Computed values

1. kesterite Cu$_2$ZnSnS$_4$: HSE06 calculated minimum direct band gap 1.44 eV, ρ 4.51 g/cm³, decomposition energy ΔE$_d$ (compound minus competing phases) -18 meV per atom; vs experiment: density = 4.49 g/cm³ (tetragonal, directly measured density)
2. tetragonal AgVO$_3$ (space group I4$_1$md, tetragonal): r2SCAN+rVV10 calculated minimum direct band gap 2.13 eV
3. tetragonal LuAgF$_4$ (space group I4/mcm, tetragonal): HSE06 calculated minimum direct band gap 4.51 eV
4. monoclinic K$_2$CuAuBr$_6$ (space group P2$_1$, monoclinic): HSE06 calculated minimum direct band gap 0.96 eV